Calculated properties

Q: What does r2SCAN + transition-state theory with r2SCAN vibrations give for Al vacancy in Al3V (space group I4/mmm) (D022 structure) (remark: this method missed its lab check on diffusion in compounds; uses lower magnetic states in which it wasn't relaxed)?
A: The base-10 logarithm of the c-axis defect diffusivity in cm²/s at 300 °C is -12.3.

Task: estimate the ωB97M(2)//PBE0-D3(BJ) result for the gas-phase reaction ZrCl3(hfac) → ZrCl3 + hfac (hfac: hexafluoroacetylacetonato) (remark: not checked against measurements).
Answer: bond dissociation enthalpy at 298 K 494.7 kJ mol⁻¹

Q: What does r2SCAN on r2SCAN+rVV10 geometries give for the reaction Si-H + H2O → Si-OH + H2 of one molecule with one Si-H bond in Si-rich hydrogenated amorphous silicon nitride (a-SiN:H, 13 at.% H, Si52N56H16 supercell) (at one 1.49 Å bond picked for a low transition state and for a low product, with the attacked Si bonded to 2 H and 2 N, and the leaving H to 1 Si) (remark: the same calculation in r2SCAN+rVV10 missed its lab check on reaction energies; the glass is a bond-switching model)?
A: The reaction energy (relative to the gas-phase molecule and pristine glass, by-product in the gas phase, negative if exothermic) is -1.26 eV.

Q: What does r2SCAN on HSE06 geometries give for N on O's site in wurtzite ZnO (space group P63mc) (charge 0, spin 1/2, about Cs symmetry, nucleus: Zn with 1 N at 1.96 Å and 3 O at 1.97 to 1.99 Å, 1.96 Å from the atom with the most spin) (remark: its structure isn't quite that of the measured centre)?
A: The ⁶⁷Zn quadrupolar coupling constant C_Q is -8.02 MHz and the net unpaired spin inside the atomic Voronoi polyhedron is 0.030 electrons.

Q: What does r2SCAN give for the face-centred cubic Cu(111) / H / face-centred cubic Cu(111) stack with H at 3 × 10¹⁴ cm⁻² (listed from the bottom up, close-packed rows parallel, the two leads aligned) (remark: an idealized interface)?
A: The Bader charge transfer per unit area, H (positive when the H donates electrons) is -0.8 e/nm².

Task: estimate the RPBE on rescaled r2SCAN geometries result for hydrogen interstitial migration in niobium nitride (NbN) (space group P-6m2) (remark: not checked against measurements).
Answer: classical migration barrier in the [001] direction (no zero-point correction) 1.31 eV and energy barrier for [001] diffusion with zero-point vibrational energy from r2SCAN 1.23 eV

Q: What does PBE0-D3(BJ)//ωB97X-D3(BJ) (ωB97X-V for some structures) give for the gas-phase oxidative addition MoCp(CO)(NO) + CH3OH → MoH(CH3O)Cp(CO)(NO) (remark: the same calculation in ωB97M-V missed its lab check on transition metals' reaction enthalpies)?
A: The enthalpy of reaction at 298 K is -81.8 kJ mol⁻¹.

Q: What does r2SCAN give for an interstitial Ru atom in a-SiOₓ (x = 1.5) (charge -1, mean over cells' lowest sites) (remark: this method missed its lab check; the glass is a bond-switching model)?
A: The nearest-neighbour distance from Ru is 2.13 angstrom.

Q: What does r2SCAN give for Pb-substituted SiGe (F-43m, Ge-site dopant fraction 6.25%, dopant concentration 1.5×10²¹ cm⁻³) (ordered alloy, periodic array of neutral dopants, at the undoped r2SCAN lattice, no spin-orbit coupling) (remark: not checked against measurements)?
A: The conduction band velocity normalized to the undoped band's at the level one electron per dopant would reach (corrected for the dopant array's band folding) is 1.01, the conduction-band spectral weight after unfolding, at the energy one electron per impurity atom would reach is 95 %, the lead admixture in the conduction band at the level reached if each dopant gave one electron is 4.2 % and the contribution of the replaced host atom to the conduction band before doping, at the Fermi level for one electron per dopant is 3.2 %.

Q: What does r2SCAN+rVV10 give for MoCl5 adsorbed on silicon (100) surface, 2×1 dimer reconstruction, with one hydrogen atom on each dimer atom (1.18 nm² cell)?
A: The d_min(Mo_molecule–H_surface) is 1.95 angstrom and the maximum Mo-Cl bond strain in the molecule on adsorption is 4 %.

Q: What does scalar-relativistic CCSD(T) give for an isolated Xe⁰–W⁰ atom pair (lowest electronic state found, relative to the separate atoms) (remark: not checked against measurements; lacks spin-orbit coupling, which matters here)?
A: The energy relative to the separated atoms at R = 2 Å is 6.253 eV, the energy relative to the separated atoms at R = 2.4 Å is 1.393 eV, the energy relative to the separated atoms at R = 2.6 Å is 0.616 eV, the energy relative to the separated atoms at R = 2.8 Å is 0.248 eV, the energy relative to the separated atoms at R = 3 Å is 0.080 eV and the energy relative to the separated atoms at R = 3.25 Å is -0.011 eV.

Q: What does LAK on r2SCAN geometries give for an In atom (bonded to 6 O; 2.97 Å from the defect) at interstitial H (charge -1; as H on metal; nearest metals In at 1.8 Å, In at 2.0 Å, Ga at 2.8 Å, In at 3.0 Å and Ga at 3.1 Å) in a-InGaO (In:Ga = 3:1) (remark: such values missed their lab check, which had only other elements; a learned potential made the glass; usually not the lowest form at this charge)?
A: The QCC C_Q for In-115 is 200 MHz.